{"formula": "Sc3PdNi2", "sg": "P4/mmm", "xc": "r2SCAN+rVV10", "DOS near EF (about ±0.4 eV) [states/eV per atom]": 0.631}
{"formula": "Ag4CuIn", "sg": "P4/mmm", "case": "Pd incorporated on the Ag sublattice (Pd_Ag) (13-fold site), substitution level 1/16", "xc": "r2SCAN", "DOS near EF (about ±0.4 eV) [states/eV per atom]": 0.295}
{"formula": "Ru3CuAl8", "sg": "Immm", "xc": "PBEsol", "DOS near EF (about ±0.4 eV) [states/eV per atom]": 0.254, "G_Hill [GPa]": 81.18, "aggregate Young's modulus Y (VRH) [GPa]": 208.3, "ν_VRH": 0.283, "isotropic aggregate VP [km/s]": 6.771, "shear sound speed (polycrystalline) [km/s]": 3.726}
{"formula": "RuCu4Al5", "sg": "Cm", "case": "neutral Cu-on-Al antisite (Cu_Al) (next to 3 Al, 7 Cu and 1 Ru), 30-atom simulation cell", "xc": "r2SCAN", "DOS near EF (about ±0.4 eV) [states/eV per atom]": 0.335}